Calculated properties

Formula; Symmetry; System; Theory; Remark; Result
MoBr2(CO)4⁺ → MoBr(CO)4⁺ + Br (gas phase); -; -; ωB97M-V//ωB97X-D3(BJ); "not checked against measurements; a ground state's spin is unsure"; energy of dissociation at 0 K 2.58 eV
amorphous Al2O3 with 7.2 OH per nm²; -; "Mo(CO)6 adsorbed on a full inhibitor layer of butyltrihydroxysilane (bound by Si(nBu)(OH)3 + OH* → SiC4H11O3* + H2O; 3.6 per nm²), less one molecule per cell,, 1.11 nm² cell"; ωB97M-V//r²SCAN+rVV10; "not checked against measurements; one patch of a glass that a learned potential made; the reference layer relaxed to a lower form; the slab has a lower form"; E_ads of the molecule (negative = bound) -0.81 eV
non-crystalline Ta2O5 with 4.7 surface OH groups per square nanometer; -; "reaction MoCl5 → MoCl4* + Cl* at a full inhibitor layer of acetic acid (bound by AcOH + OH* → C2H3O2* + H2O; 3.9 per nm²), less one molecule per cell,, 1.27 nm² cell"; HSE06-D3(BJ)//r²SCAN+rVV10; "not checked against measurements; in the adsorbed product the ligand only bridges to the surface; one patch of a glass that a learned potential made; the slab has a lower form"; final-state energy with products adsorbed, relative to reactants at infinite separation -1.35 eV
gaseous Hf(NMe2)2(OMe); -; name: bis(dimethylamido)(methoxo)hafnium; binary-encounter-Bethe (BEB) theory on Hartree-Fock orbitals with an ωB97M-V threshold; "not checked against measurements; Hartree-Fock's electronic state may differ from DFT's"; "total electron-impact ionization cross section at 8 eV 0.737 Å²; total electron-impact ionization cross section at 10 eV 1.48 Å²; total electron-impact ionization cross section at 12 eV 2.51 Å²; total electron-impact ionization cross section at 15 eV 4.65 Å²; total electron-impact ionization cross section at 20 eV 9.50 Å²; total electron-impact ionization cross section at 30 eV 16.9 Å²"
gas-phase CO⁺ formation via e⁻ + RhF(CO)3 → RhF(CO)2 + CO⁺ + 2e⁻; -; -; CCSD(T)//ωB97X-D3(BJ); not checked against measurements; minimum energy thermochemically required for the reaction at 0 K 15.24 eV
gaseous SiHF2I⁻; -; doublet, anion of: difluoroiodosilane; ωB97X-D3(BJ); -; "H Hirshfeld spin population 0.05; minimum stockholder (Hirshfeld) spin population at an individual F atom 0.03; maximum Hirshfeld spin population on a single F atom 0.08; I Hirshfeld spin population 0.26"
hydroxylated monoclinic HfO2(-111), with 2.3 terminal OH and 2.3 bridging OH per nm²; -; "reaction (O)2Hf(NMe2)2* + H2O → (O)2Hf(NMe2)(OH)* + HNMe2 (co-reactant's ligand exchange; following O-H* + Hf(NMe2)4 → O-Hf(NMe2)3* + HNMe2 and then O-H* + O-Hf(NMe2)3* → (O)2Hf(NMe2)2* + HNMe2; the grafted Hf is bonded to four O of the surface), 1.31 nm² cell"; r²SCAN+rVV10; "this method missed its lab check on barriers; the barrier may be largely the molecule's release from another site"; "Ea (relative to the adsorbed state) 0.83 eV; TS energy vs. separated reactants -0.73 eV; Eb,rev referenced to the adsorbed products 1.01 eV; overall reaction barrier, maximum energy rise from any state to a subsequent state, including product desorption 1.25 eV"
heavily tin-doped 3C-SiC (F-43m) with 1.56% carbon-site substitution (7.6×10²⁰ cm⁻³); -; periodic array of neutral dopants, at the undoped r2SCAN lattice, no spin-orbit coupling; TASK on r²SCAN geometries; not checked against measurements; computed intrinsic band gap of the host material 1.990 eV
bond scission in a free HfCl3(NH2) molecule to form HfCl3 and NH2; -; -; B2GP-PLYP-D3(BJ)//ωB97X-D3(BJ); not checked against measurements; bond dissociation energy (BDE) at 0 K 4.66 eV
the reaction Ru(MeCp)2(g) + 5/2 (CH3)3CNH2(g) → Ru(s) + 39/4 C2H4(g) + 5/2 HCN(g); -; -; ωB97M-V with measured sublimation enthalpies; this method missed its lab check; ΔH_rxn(298 K) 10.46 eV
gas-phase reaction e + IrO2I2 → IrO2I + I⁺ + 2e; -; -; B2GP-PLYP-D3(BJ)//ωB97X-D3(BJ); "not checked against measurements; includes a large, rough spin-orbit shift; spin-contaminated"; minimum energy thermochemically required for the reaction at 0 K 10.55 eV
wurtzite GaN; P63mc; B on Ga's site, charge 0, C3v symmetry, local vibrational mode: the 2nd highest of 4, degenerate; HSE06 at r²SCAN's lattice; may lie within the host's longitudinal optical band; vibrational frequency in the harmonic approximation 771 cm^-1